Computed values

Crystal & System & Functional & Remark & Result \\
\hline
few-layer WS$_2$ (N = 4, stacking order AbA BcB CbC BaB) & sites lettered from the bottom, anions in capitals & optB86b-vdW & not checked against measurements & unit-cell parameter frozen at the single-layer value 3.168 angstrom; layer-layer binding energy per vdW interface 25.16 meV Å⁻²; change in electrostatic potential from the bottom vacuum to the top vacuum -115.2 mV; 2D polarization P$_z$ (+z upward, normal to the layers) -1.020 pC/m \\
Si_Ru defect 2.1 Å beneath the Al/Ru-terminated (110) surface of RuAl & - & rev-vdW-DF2 & - & height of Si relative to the top atomic plane of the clean surface -1.85 angstrom; off-site displacement of Si 0.26 angstrom; nearest Si–Ru separation 2.41 angstrom; nearest Si–Al separation 2.69 angstrom; Bader effective charge of Si -0.08 e; maximum atomic displacement d$_{max}$ in the host 0.45 angstrom \\
non-crystalline InGaZnO$_4$ formed by cooling at 270 kelvin per picosecond & O atom (bonded to 1 In and 3 Zn at 1.97 to 2.15 Å) (the higher in coupling of 2 such), defect-free, quenched sample 1 & r2SCAN meta-GGA & such values missed their lab check; a learned potential made the glass; the sign means little, as η is near 1 & ¹⁷O quadrupolar coupling constant C_Q 1.87 MHz; quadrupolar asymmetry parameter η$_Q$ 1 \\
near-interface N dangling bond back-bonded to three Ga for SiO$_2$ on polar GaN faces & 1.0 Å into the GaN from interface 2, the N face, (000-1), of GaN against SiO2, total charge 0, reaction: N• + H2 → N-H + H & HSE06 + transition-state theory with a kT/h prefactor & one path at one site in one model; the reactants have a lower arrangement; not checked against measurements & log10 of the ZPE-corrected forward rate constant in s⁻¹ at 125 °C 9.1; log10 of the ZPE-corrected forward rate constant in s⁻¹ at 400 °C 10.9 \\
amorphous In-Ga-Zn oxide (In:Ga:Zn = 2:1:3) & O atom (bonded to 2 In and 1 Zn; to 2 In and 2 Zn without the defect; 1.34 Å from the defect) at interstitial H (charge -1; as a hydroxyl; nearest metals Zn at 2.3 Å, Zn at 2.4 Å, Zn at 2.5 Å, In at 2.5 Å and Zn at 2.7 Å) & r2SCAN meta-GGA & such values missed their lab check; a learned potential made the glass; it may ionize in a larger cell; metals trap two of the electrons, and in HSE06 such forms are almost never as stable as charge +1; includes a lasting rearrangement of the glass & ¹⁷O quadrupolar coupling constant C_Q 3.66 MHz; quadrupolar asymmetry parameter η$_Q$ 0.53 \\
amorphous HfO$_2$ surface bearing 6.7 OH groups per nm² & reaction O-H* + Hf(NMe2)4 → O-Hf(NMe2)3* + HNMe2 (Hf(NMe2)4 = tetrakis(dimethylamido)hafnium) at a full inhibitor layer of butylphosphonic acid (bound by BuPO3H2 + OH* → PC4H10O3* + H2O; 3.3 per nm²), less one molecule per cell,, 1.19 nm² cell, gas at 10 Pa & transition-state theory on HSE06-D3(BJ)//r²SCAN+rVV10 & not checked against measurements; one patch of a glass that a learned potential made; with estimated vibrations & Arrhenius activation energy of the reaction from the adsorbed state at 250 °C 0.19 eV; log10 k$_{fwd}$ (k$_{fwd}$ in s⁻¹, adsorbed reactant) at 250 °C 6.8; log10 of the reactive sticking coefficient at 250 °C -1.8 \\
gas-phase dissociative electron attachment e⁻ + Ir(EtCp)(CO) → Ir(CO) + EtCp⁻ & - & PBE0-D3(BJ)//ωB97X-D3(BJ) & not checked against measurements; a ground state's spin is unsure & E$_{th}$ (thermochemical, 0 K) 1.63 eV \\
SiI adsorbed on the Si-terminated TiSi(210) surface (b < c < a) & - & RPBE//rev-vdW-DF2 & the same calculation in rev-vdW-DF2 missed its lab check & reaction energy to form it from the gases SiH$_4$, HI and H$_2$ -0.62 eV \\
beta-silicon nitride & point defect Ta$_\text{Si}$, net spin 1 μB at charge -2 and 0 μB at charge -3 & HISS & one vibration describes it poorly; the carrier changes its orbital on the way; such barriers missed their lab check, and real ones can be far lower & ΔE$_b$ for electron capture, q = -2 (classical, from potential energy curves along the configuration coordinate) 0.76 eV; Marcus barrier for electron capture in charge state -2 0.19 eV \\
an isolated pair of neutral V and Tl atoms & lowest electronic state found, relative to the separate atoms & scalar-relativistic PBE0 & not checked against measurements; lacks spin-orbit coupling, which matters here & energy relative to the separated atoms at R = 1.6 Å 16.49 eV; energy relative to the separated atoms at R = 1.8 Å 6.863 eV; energy relative to the separated atoms at R = 2 Å 2.268 eV; energy relative to the separated atoms at R = 2.2 Å 0.164 eV; energy relative to the separated atoms at R = 2.4 Å -0.695 eV \\
(2×2)-O/Ru(0001) (0.25 ML, hcp hollow) & C atom (bonded to 2 F and C, and to Ru of the surface) of intact adsorbed hexafluorobutadiene, coverage 0.99 per nm² & RPBE ΔSCF on r²SCAN+rVV10 geometries & its lab check passed, but had no case like this; at best metastable, as a reacted form is lower; a bond of the surface opens & C 1s BE (vs. E$_F$, one-point calibration to experiment) 287.29 eV \\
a-In–Ga–Zn–O with cation ratio In:Ga:Zn = 5:1:6 & O vacancy holding two H (charge +2) & r2SCAN meta-GGA & not checked against measurements; a learned potential made the glass; without the cell's charged background, about 0.2 eV higher per unit of positive charge; with the core hole its sign may differ; some sites include a lasting rearrangement of the glass & initial-state O 1s binding energy shift (averaged over non-hydroxyl O within 4 Å of the defect, relative to the same atoms in the defect-free structure, mean of 4 sites) 0.12 eV; initial-state O 1s core-level shift (CLS) in binding energy, averaged over non-OH O within a 4 Å radius of the defect versus the same atoms in the pristine host, lowest among 4 defect sites 0.00 eV; initial-state ΔE$_B$(O 1s) (mean for non-hydroxyl O within 4 Å of the defect, referenced to the same atoms in the defect-free cell, highest of 4 sites) 0.21 eV \\